Simulation summary

formula & space group & case & theory & result \\
\hline
HfV2N & P4/nmm & - & WC & density of electronic states g(E) within roughly 0.2 eV on either side of the Fermi level 0.868 states/eV per atom \\
tetragonal HfNb2Pt & P42/mmc & - & PBEsol & lowest Γ-point phonon frequency excluding acoustic modes (imaginary reported as negative) 84.77 1/cm; phonon-limited in-plane resistivity ρab at 300 K 57.66 μΩ·cm; e-ph resistivity at 300 K (I ∥ c) 30.16 μΩ·cm; electron-phonon interaction constant lambda 0.392; electronic mean free path at T = 300 K 4.271 nm \\
tetragonal CoNi5 & P4/mmm & -1.6% uniaxial strain parallel to [110] & MEAM (force field) & V/N 10.9 Å³/atom \\
rhombohedral B2PSb & R3m & (0001) plane strained biaxially by +3% & PBEsol & lowest Γ-point phonon frequency excluding acoustic modes (imaginary reported as negative) 145.7 1/cm; orientation-averaged phonon thermal conductivity at 300 K 102.4 W m⁻¹ K⁻¹; in-plane (⊥ c) lattice thermal conductivity at 300 K 102.1 W m⁻¹ K⁻¹; lattice contribution to the c-axis thermal conductivity at 300 K 103.0 W m⁻¹ K⁻¹; isotropic average of the lattice thermal conductivity tensor at 300 K in the absence of isotopic disorder 113.6 W m⁻¹ K⁻¹ \\